{"compound": "AlMe2Cl adsorbed on a free monolayer of MoS2", "system": "coverage 0.72 per nm², intact", "method": "ωB97M-V//r²SCAN+rVV10", "remark": "not checked against measurements", "adsorption energy with respect to 1/2 (AlMe2Cl)2(g) [eV]": 0.05}
{"compound": "atomic C on the Ru/Si-terminated CsCl-type RuSi(110) surface", "system": "1.4 C atoms/nm², most stable site", "method": "BEEF-vdW on rescaled rev-vdW-DF2 geometries", "remark": "the same calculation in rev-vdW-DF2 missed its lab check on pure metals", "C adsorption energy relative to gas-phase CH4 − 2 H2 (negative = exothermic) [eV]": 2.46}
{"compound": "AlCl3 adsorbed on α-quartz SiO2(10-10) with 7.6 vicinal silanols per nm²", "system": "coverage 0.76 per nm², intact", "method": "ωB97M-V//r²SCAN+rVV10", "remark": "the same calculation in r2SCAN+rVV10 missed its lab check", "E_ads (vs. ½ Al2Cl6) [eV]": -1.07}
{"compound": "AlCl3 adsorbed on bare anatase TiO2(001)", "system": "coverage 0.78 per nm², intact", "method": "RPBE-D3//r²SCAN+rVV10", "remark": "not checked against measurements; partly dissociated, with a bond stretched by over 18%; the real surface's reconstruction is left out; a bond of the surface opens", "E_ads (vs. ½ Al2Cl6) [eV]": -3.13}
{"compound": "AlMe2Cl adsorbed on fluorinated β-Ga2O3(010), with 2.9 terminal F and 8.7 bridging F per nm²", "system": "coverage 0.73 per nm², intact", "method": "RPBE-D3//r²SCAN+rVV10", "remark": "not checked against measurements; the surface is metastable, as it has a lower form; at best metastable, as a reacted form is lower in r2SCAN+rVV10", "adsorption energy with respect to 1/2 (AlMe2Cl)2(g) [eV]": -1.12}
{"compound": "AlMe3 adsorbed on bare rutile GeO2(110)", "system": "coverage 0.93 per nm², intact", "method": "RPBE-D3//r²SCAN+rVV10", "remark": "not checked against measurements; the gap nearly closes, so it's sensitive to the cell and method; depends on the slab's thickness; at best metastable, as a reacted form is lower in r2SCAN+rVV10", "adsorption energy with respect to half a free trimethylaluminum dimer [eV]": -0.59}
{"compound": "H-covered AlN(000-1)", "system": "reaction GaH(g) → GaH* (adsorption of a growth species), H on three top atoms in four, 1.00 nm² cell", "method": "rev-vdW-DF2//r²SCAN+rVV10", "remark": "not checked against measurements", "adsorption energy (negative if bound) [eV]": -1.37}
{"compound": "one Ar atom on free-standing graphene with a ten-atom hole (two fused rings) whose 8 rim atoms each carry one H", "method": "rev-vdW-DF2 on r²SCAN+rVV10 geometries", "remark": "r2SCAN+rVV10 missed its lab check on the few such cases measured", "physisorption energy (negative if bound) [eV]": -0.104}
{"compound": "AlCl3 adsorbed on bare Re(0001)", "system": "coverage 0.95 per nm², intact", "method": "r²SCAN+rVV10 in VASP", "remark": "this method missed its lab check", "E_ads (vs. ½ Al2Cl6) [eV]": -1.90}
{"compound": "Cl adatom on the mixed Al/Rh-terminated RhAl(110) surface", "system": "1.3 Cl atoms/nm², most stable site", "method": "BEEF-vdW on rescaled rev-vdW-DF2 geometries", "remark": "the same calculation in rev-vdW-DF2 missed its lab check on pure metals", "adsorption energy (Cl taken from gaseous HCl minus ½ H2, negative if exothermic) [eV]": -1.08}
{"compound": "AlCl3 adsorbed on bare bixbyite Y2O3(111)", "system": "coverage 0.52 per nm², intact", "method": "r²SCAN+rVV10", "remark": "not checked against measurements; at best metastable, as a reacted form is lower in r2SCAN+rVV10", "E_ads (vs. ½ Al2Cl6) [eV]": -3.38}
{"compound": "clean Ge(001) 2×1", "system": "reaction P2(g) → P2* (adsorption of a growth species), 2.56 nm² cell", "method": "HSE06-D3(BJ)//r²SCAN+rVV10", "remark": "not checked against measurements", "E_ads (negative for exothermic adsorption) [eV]": -2.56}
{"compound": "trimethylaluminum (TMA) adsorbed on clean GaP(110)", "system": "coverage 0.80 per nm², intact", "method": "rev-vdW-DF2//r²SCAN+rVV10", "remark": "the same calculation in r2SCAN+rVV10 missed its lab check", "adsorption energy with respect to half a free trimethylaluminum dimer [eV]": -0.74}
{"compound": "atomic C on the Ta(110) surface", "system": "1.6 C atoms/nm², most stable site", "method": "rev-vdW-DF2", "remark": "this method missed its lab check on pure metals", "C adsorption energy relative to gas-phase CH4 − 2 H2 (negative = exothermic) [eV]": 0.07}
{"compound": "clean GaAs(001)-c(4×4)β", "system": "reaction GaCl(g) → GaCl* (adsorption of a growth species), 1.28 nm² cell", "method": "r²SCAN+rVV10", "remark": "not checked against measurements; includes a rearrangement of the surface", "E_ads (negative for exothermic adsorption) [eV]": -1.21}
{"compound": "AlMe2Cl adsorbed on fluorinated α-Al2O3(0001), with 15.3 bridging F per nm²", "system": "coverage 0.73 per nm², intact", "method": "rev-vdW-DF2//r²SCAN+rVV10", "remark": "not checked against measurements", "adsorption energy with respect to 1/2 (AlMe2Cl)2(g) [eV]": 0.29}
{"compound": "S adatom on the mixed Ni/Si-terminated NiSi(111) surface", "system": "axes b < a < c, 1.3 S atoms/nm², most stable site", "method": "BEEF-vdW on rescaled rev-vdW-DF2 geometries", "remark": "the same calculation in rev-vdW-DF2 missed its lab check on pure metals", "adsorption energy of S relative to H2S(g) − H2(g) (negative = exothermic) [eV]": -1.23}
{"compound": "one H2O molecule on free-standing graphene with a six-atom hole (one ring) whose 6 rim atoms each carry one H", "method": "rev-vdW-DF2 on r²SCAN+rVV10 geometries", "remark": "r2SCAN+rVV10 missed its lab check on the few such cases measured", "physisorption energy (negative if bound) [eV]": -0.280}
{"compound": "hydrogen atom adsorbed on the Si termination of TaSi2(10-12)", "system": "1.0 H atoms/nm², most stable site", "method": "BEEF-vdW on rescaled rev-vdW-DF2 geometries", "remark": "the same calculation in rev-vdW-DF2 missed its lab check on pure metals", "reaction energy for 1/2 H2(g) → H(ads) (negative means exothermic) [eV]": -0.22}
{"compound": "AlCl3 adsorbed on the bare a-InGaZnO4 surface (a = amorphous)", "system": "coverage 0.86 per nm², intact", "method": "r²SCAN+rVV10", "remark": "not checked against measurements; one small patch, and a learned potential made the glass", "E_ads (vs. ½ Al2Cl6) [eV]": -3.19}
{"compound": "one Ne atom on free-standing monolayer 1H-MoS2 with O in place of one S of the upper face", "method": "rev-vdW-DF2 on r²SCAN+rVV10 geometries", "remark": "r2SCAN+rVV10 missed its lab check on the few such cases measured", "adsorption energy (in its physisorption well on the upper side, negative if bound) [eV]": -0.055}
{"compound": "one Kr atom on free-standing pristine hexagonal bilayer SiO2", "method": "HSE06-D3(BJ) on r²SCAN+rVV10 geometries", "remark": "r2SCAN+rVV10 missed its lab check on the few such cases measured", "physisorption energy (negative if bound) [eV]": -0.156, "E(in-pore minimum) − E(sheet) − E(free gas) [eV]": 0.374}
{"compound": "AlMe3 adsorbed on amorphous Si3N4 with 4.3 NH2 and 4.3 NH per nm²", "system": "coverage 0.86 per nm², intact", "method": "RPBE-D3//r²SCAN+rVV10", "remark": "not checked against measurements; one small patch, and a learned potential made the glass; the surface is metastable, as it has a lower form", "adsorption energy with respect to half a free trimethylaluminum dimer [eV]": -1.09}
{"compound": "H adatom on Ru(0001)", "system": "1.7 H atoms/nm², most stable site", "method": "RPBE on rescaled rev-vdW-DF2 geometries", "remark": "the same calculation in rev-vdW-DF2 missed its lab check on pure metals", "reaction energy for 1/2 H2(g) → H(ads) (negative means exothermic) [eV]": -0.47}